MnFe2Co9 (P4/mmm, #123) | PBE | density 8.674 g/cm³ | mean distance to the nearest neighbour 2.495 Å | lattice constant a 3.544 Å | lattice constant c 10.62 Å | mean distance from the Co site to its 12 nearest neighbours 2.505 Å
cubic BaZrO3 (Pm-3m) | PBEsol | density 6.277 g/cm³ | mean distance to the nearest neighbour 2.264 Å | lattice constant a 4.182 Å | mean distance from the Ba site to its 12 nearest neighbours 2.957 Å; vs experiment: density 6.26 g/cm³ (cubic, theoretical (X-ray) density), a = 4.195 Å (cubic perovskite, powder, undoped, XRD Rietveld refinement)
KVOSe (Pmm2) | PBEsol | density 3.456 g/cm³ | mean distance to the nearest neighbour 2.200 Å | lattice constant a 3.411 Å | lattice constant b 4.449 Å | lattice constant c 5.858 Å | mean distance from the K site to its 4 nearest neighbours 2.915 Å
CaSSe4 (Pmn21) | rev-vdW-DF2 | density 3.233 g/cm³ | mean distance to the nearest neighbour 2.437 Å | lattice constant a 8.061 Å | lattice constant b 6.893 Å | lattice constant c 7.174 Å | mean distance from the Ca site to its 5 nearest neighbours 2.962 Å
LaMgBiSb (P4/nmm, #129) | PBE | density 7.002 g/cm³ | mean distance to the nearest neighbour 3.147 Å | lattice constant a 4.567 Å | lattice constant c 11.23 Å | mean distance from the Mg site to its 12 nearest neighbours 3.336 Å
elpasolite Cs2KInF6 (Fm-3m) | PBE | density 4.197 g/cm³ | mean distance to the nearest neighbour 2.410 Å | lattice constant a 9.453 Å | mean distance from the K site to its 6 nearest neighbours 2.614 Å
Zr2GeO6 (P-3m1, #164) | PBE | density 6.099 g/cm³ | mean distance to the nearest neighbour 2.121 Å | lattice constant a 3.569 Å | lattice constant c 8.666 Å | mean distance from the Ge site to its 8 nearest neighbours 2.117 Å
AgIn2 (C2/m, #12) | PBEsol | density 8.658 g/cm³ | mean distance to the nearest neighbour 2.861 Å | lattice constant a 5.655 Å | lattice constant b 3.380 Å | lattice constant c 6.774 Å | β of the conventional cell 90.20 °
YIn4N5 (I4/m, #87) | r2SCAN | density 7.842 g/cm³ | mean distance to the nearest neighbour 2.289 Å | lattice constant a 7.404 Å | lattice constant c 4.776 Å | mean distance from the In site to its 6 nearest neighbours 2.348 Å
KLa2TaO6 (P4mm, #99) | PBE | density 6.314 g/cm³ | mean distance to the nearest neighbour 2.206 Å | lattice constant a 4.098 Å | lattice constant c 9.298 Å | mean distance from the La site to its first shell of neighbours 2.388 Å
B2 CaTl | PBEsol (remark: doubtful) | density 7.263 g/cm³
GeBi2Se2Te2 (Imm2) | PBEsol | density 7.152 g/cm³ | mean distance to the nearest neighbour 2.776 Å | lattice constant a 5.915 Å | lattice constant b 5.980 Å | lattice constant c 11.87 Å
titanium(IV) oxide (TiO2) (Fd-3m, #227) | PBEsol | density 1.826 g/cm³ | mean distance to the nearest neighbour 1.807 Å | lattice constant a 8.344 Å | mean distance from the Ti site to its 4 nearest neighbours 1.807 Å; vs experiment: TiO2 (tetragonal): density 4.23 g/cm³ (298 K)
Pb2TiNbO6 (Amm2, #38) | PBEsol | density 8.504 g/cm³ | mean distance to the nearest neighbour 2.083 Å | lattice constant a 3.999 Å | lattice constant b 7.977 Å | lattice constant c 7.971 Å | mean distance from the Nb site to its 6 nearest neighbours 2.000 Å
BaZrIr6Si4 (P6/mmm, #191) | PBE | density 12.30 g/cm³ | mean distance to the nearest neighbour 2.567 Å | lattice constant a 5.595 Å | lattice constant c 7.441 Å | mean distance from the Ba site to its 20 nearest neighbours 3.378 Å
WC-type vanadium(III) nitride | PBE | density 6.271 g/cm³ | mean distance to the nearest neighbour 2.062 Å | lattice constant a 2.740 Å | lattice constant c 2.646 Å | mean distance from the V site to its 6 nearest neighbours 2.062 Å; vs experiment: VN (B1 rock-salt, Fm-3m): density 6.04 g/cm³ (directly measured, not X-ray)
BaSc2HfO6 (P4/mmm, #123) | PBEsol | density 6.581 g/cm³ | mean distance to the nearest neighbour 2.128 Å | lattice constant a 3.948 Å | lattice constant c 8.121 Å | mean distance from the Sc site to its 6 nearest neighbours 2.017 Å
Pt2SiO4 (Fd-3m, #227) | PBEsol | density 10.12 g/cm³ | mean distance to the nearest neighbour 1.835 Å | lattice constant a 8.585 Å | mean distance from the Pt site to its 6 nearest neighbours 2.265 Å
TaMo (Cmmm, #65) | r2SCAN | density 13.73 g/cm³ | mean distance to the nearest neighbour 2.747 Å | lattice constant a 3.224 Å | lattice constant b 4.670 Å | lattice constant c 4.449 Å | mean distance from the Ta site to its 14 nearest neighbours 2.978 Å
zinc-blende Si0.5Ge0.5, biaxially strained by -1.2% in the (110) plane | PBE | density 3.855 g/cm³ | mean distance to the nearest neighbour 2.409 Å | shortest distance from Si to its first shell of neighbours 2.409 Å | longest distance from Si to its first shell of neighbours 2.422 Å | strain normal to the (110) plane 0.568 %
AuLi2Cl3 (Cmcm) | PBEsol | density 4.766 g/cm³ | mean distance to the nearest neighbour 2.435 Å | lattice constant a 3.639 Å | lattice constant b 20.21 Å | lattice constant c 6.012 Å | mean distance from the Li site to its 5 nearest neighbours 2.528 Å
hexagonal close-packed elemental thallium, at 1.5 GPa | PBE | density 11.45 g/cm³ | change in volume -4.717 %; vs experiment: Tl (hcp, P63/mmc) at ambient pressure: density 11.87 g/cm³
ordered GaAs0.75Sb0.25 (Cm, #8) | PBEsol | density 5.384 g/cm³ | mean distance to the nearest neighbour 2.469 Å | lattice constant a 13.54 Å | lattice constant b 4.087 Å | lattice constant c 7.081 Å | β of the conventional cell 100.1 °
lithium indate (LiInO2) (P4/mmm, #123), P4mm before relaxation | r2SCAN | density 6.259 g/cm³ | mean distance to the nearest neighbour 2.001 Å | lattice constant a 3.755 Å | lattice constant c 2.894 Å | shortest distance from In to another atom 2.370 Å